Simulation summary

| Formula | Space group | Case | Method | Remark | Energy of substitution [eV] |
|---|---|---|---|---|---|
| trigonal Ga3AlN2P2 | #156 | S substituting for N (S_N) (next to 3 Al and 1 Ga), 1 in 8 | DFT (PBE) | doubtful: it includes the strain energy of another functional's geometry | -0.52 |
| LuAl3O6 | R3 | Hg substituting for Al (site 1 of 3), 1 in 12 | PET-OMat-S (machine-learned potential) | - | 8.02 |
| trigonal PbSnSSe | #156 | P substituting for Se (P_Se), 1 in 9 | DFT (LDA) | doubtful: it includes the strain energy of another functional's geometry | 1.07 |
| tetragonal Al3PAs2 | #119 | Ga substituting for Al (Ga_Al) (next to 4 As), 1 in 15 | DFT (PBE) | - | 0.31 |
| monoclinic SnSi3O8 | #5 | Ga substituting for Si (Ga_Si) (site 2 of 2), 1 in 6 | SevenNet-0+D3(BJ) (machine-learned potential) | - | 5.32 |
| hexagonal CSi5 | #187 | P substituting for Si (P_Si) (site 5 of 5), 1 in 30 | SevenNet-0 (machine-learned potential) | - | -0.73 |
| ThCr2Si2-type BaRu2As2 | - | Si substituting for As (Si_As), 1 in 10 | DFT (PBE) | - | 0.19 |
| ferroelectric lithium tantalate | - | Pb substituting for Li (Pb_Li), 1 in 8 | DFT (r2SCAN) | - | 5.29 |